According to DD-PBE0, F on O's site in amorphous In-Ga-Zn oxide (In:Ga:Zn = 1:3:6) (at an O site originally bonded to Zn at 1.93 Å, Zn at 1.98 Å, Zn at 2.00 Å, Zn at 2.11 Å) (remark: a learned potential made the glass; not checked against measurements; one site in one model) has a Fermi level, counted upwards from the conduction band minimum, at which the ion takes two electrons and parts into a neutral O vacancy and a distant ion (charge +1) of 0.06 eV.